{"formula": "InGaZnO4", "sg": "P2/m", "case": "Mn on Ga's site, Ga and Zn ordered in rows, charge 0, spin 2, about Cs symmetry", "xc": "HSE", "integrated spin density summed over all Ga sites [electrons]": 0.01, "integrated spin density summed over all In sites [electrons]": 0.01, "integrated spin density summed over all Mn sites [electrons]": 3.78, "integrated spin density summed over all O sites [electrons]": 0.18, "integrated spin density summed over all Zn sites [electrons]": 0.02}
{"formula": "gallium(III) nitride", "case": "Ti interstitial defect, charge +3, spin 1/2, about Cs symmetry", "xc": "DD-PBE0 on HSE06 geometries", "integrated spin density summed over all Ga sites [electrons]": 0.07, "integrated spin density summed over all N sites [electrons]": 0.10, "integrated spin density summed over all Ti sites [electrons]": 0.82}
{"formula": "beta-Ga2O3", "sg": "C2/m", "case": "Mg on Ga's site, charge +1, spin 1, on the Ga site with 6 O at a mean 2.00 Å, about C1 symmetry", "xc": "r²SCAN on HSE06 geometries", "integrated spin density summed over all Ga sites [electrons]": -0.05, "integrated spin density summed over all Mg sites [electrons]": -0.01, "integrated spin density summed over all O sites [electrons]": 2.06}